Computed values

Cu in Fm-3m, #225, freestanding 1.79-nm-thick (100)-oriented thin film, 10-layer slab at 300 K, current in the [011] direction; RPBE on rescaled r2SCAN geometries (remark: not checked against measurements); Sharvin conductance per unit width with E_F shifted by -0.2 eV 24.8 G₀/nm; Sharvin conductance per unit width with E_F shifted by -0.1 eV 25.2 G₀/nm; Sharvin conductance per unit width with E_F shifted by +0.1 eV 26.6 G₀/nm; Sharvin conductance per unit width with E_F shifted by +0.2 eV 26.8 G₀/nm